Calculated properties

magnesium platinum silicide (Mg4PtSi2) (R-3m), (11-20)-oriented surface, 6.6 Å thick film; r²SCAN+SOC (remark: doubtful: it includes the strain energy of another functional's geometry); surface energy 1.0 J m-2
scandium zirconium telluride (ScZrTe) (P4/nmm), (101)-oriented surface, 10.9 Å thick film; DFT-PBEsol; surface energy 1.6 J m-2
SrMgPd2Ga (I-4m2), (100) surface, 8.4 Å film; DFT (r2SCAN); surface energy 1.0 J m-2
Sc-Co-Cu compound Sc5Co4Cu (P4/mmm), (110)-oriented surface, 4.3 Å thick film; HISS (remark: doubtful: it includes the strain energy of another functional's geometry); surface energy 1.9 J m-2
La-Ag-Zn compound LaAg5Zn7 (C2), (100)-oriented surface, 9.1 Å thick film; hybrid DFT (HSE06) (remark: doubtful: it includes the strain energy of another functional's geometry); surface energy 1.0 J m-2
CdPb2S2Se (P1), (010)-oriented surface, 4.2 Å thick film; r²SCAN+rVV10; surface energy 0.3 J m-2
lanthanum yttrium phosphide (LaYP2) (R-3m), (11-20)-oriented surface, 10.2 Å thick film; DFT (r2SCAN); surface energy 1.4 J m-2
hcp ruthenium metal, (10-11)-oriented surface, 4.1 Å thick film; r²SCAN+D3(BJ)-ATM; surface energy 3.2 J m-2
Ag-Al compound AgAl (C2/m), (100)-oriented surface, 8.2 Å thick film; DFT-PBEsol; surface energy 1.2 J m-2
Zr-Ti-Sn compound ZrTiSn (P4/nmm), (101)-oriented surface, 10.6 Å thick film; r²SCAN+SOC; surface energy 2.1 J m-2
barium strontium bismuth oxide (Ba2Sr4Bi3O2) (I4/mmm), (100)-oriented surface, 7.6 Å thick film; MACE-MPA-0 (machine-learned potential); surface energy 0.5 J m-2
zirconium cobalt germanide (ZrCoGe) (Pnma), (100)-oriented surface, 13.0 Å thick film; DFT-PBEsol; surface energy 2.3 J m-2
simple cubic polonium, (311)-oriented surface, 8.0 Å thick film; PBEsol+SOC (remark: doubtful: it includes the strain energy of another functional's geometry); surface energy 0.3 J m-2
Rh2Pd7 (P-31m), (10-10) surface, 4.1 Å film; DFT (r2SCAN); surface energy 2.0 J m-2
Pt-Ni compound Pt2Ni (I4/mmm), (001)-oriented surface, 16.5 Å thick film; rVV10; surface energy 1.9 J m-2
ScZrRuGa (P4mm), (110) surface, 4.6 Å film; hybrid DFT (HSE06) (remark: doubtful: it includes the strain energy of another functional's geometry); surface energy 1.7 J m-2